Computed values

A vacancy of Ga in β-Ga2O3 [C2/m] (charge +1, spin 1, on the Ga site with 4 O at a mean 1.84 Å, about C1 symmetry, nucleus: Ga with 6 O at 1.90 to 2.12 Å, 1.97 Å from the atom with the most spin) was studied in PBEsol on HSE06 geometries (remark: a lower, rearranged state exists; the state is in doubt; the isotropic part lacks core polarization), where its Fermi contact term for ⁶⁹Ga equals -45.1 MHz and its anisotropic part (A∥ − a_iso)/2 of the ⁶⁹Ga hyperfine interaction equals -0.35 MHz.
Within hybrid DFT (HSE06), the V_P–V_Ga center in zinc-blende GaP (charge -1, spin 1/2, about Cs symmetry, nucleus: Ga with 4 P at 2.36 to 2.38 Å, 3.73 Å from the atom with the most spin, mean of 2 alike) (remark: this charge is never the stable one; the isotropic part lacks core polarization) is found to have a Fermi contact term for ⁶⁹Ga of 40.8 MHz and an anisotropic part (A∥ − a_iso)/2 of the ⁶⁹Ga hyperfine interaction of 1.99 MHz.
F_N in wurtzite GaN (charge +1, spin 1/2, about Cs symmetry, nucleus: Ga with 3 N at 1.95 Å, with the most spin) was studied in r²SCAN on HSE06 geometries (remark: this charge is never the stable one; the isotropic part lacks core polarization; in a test radical the isotropic part was over 25% off the all-electron value), where its Fermi contact term for ⁶⁹Ga equals 1863 MHz and its anisotropic part (A∥ − a_iso)/2 of the ⁶⁹Ga hyperfine interaction equals 84.8 MHz.
Within DD-PBE0 on HSE06 geometries, As on Ga's site in zinc-blende GaAs [F-43m] (charge +1, spin 1/2, about Td symmetry, nucleus: Ga with 4 As at 2.45 to 2.46 Å, 6.18 Å from the atom with the most spin, mean of 12 alike) (remark: the isotropic part lacks core polarization) is found to have a Fermi contact term for ⁶⁹Ga of -0.83 MHz and an anisotropic part (A∥ − a_iso)/2 of the ⁶⁹Ga hyperfine interaction of -0.06 MHz.
Within PBEsol on HSE06 geometries, P on O's site in InGaZnO4 [P2/m] (Ga and Zn ordered in rows, charge +2, spin 1/2, on the O site with 2 Ga and 2 Zn at a mean 2.03 Å, about C1 symmetry, nucleus: Ga with 4 O at 1.85 to 2.18 Å and 1 P at 2.32 Å, 2.32 Å from the atom with the most spin) (remark: this charge is never the stable one; the isotropic part lacks core polarization) is found to have a Fermi contact term for ⁶⁹Ga of 20.3 MHz and an anisotropic part (A∥ − a_iso)/2 of the ⁶⁹Ga hyperfine interaction of 7.66 MHz.
Within DD-PBE0 on HSE06 geometries, Ga on Si's site next to interstitial C in diamond cubic Si [Fd-3m] (charge 0, spin 1/2, about C2v symmetry, nucleus: Ga with 1 C at 1.92 Å and 2 Si at 2.32 Å, part of the defect, 1.92 Å from the atom with the most spin) (remark: the isotropic part lacks core polarization) is found to have a Fermi contact term for ⁶⁹Ga of -80.6 MHz and an anisotropic part (A∥ − a_iso)/2 of the ⁶⁹Ga hyperfine interaction of 1.18 MHz.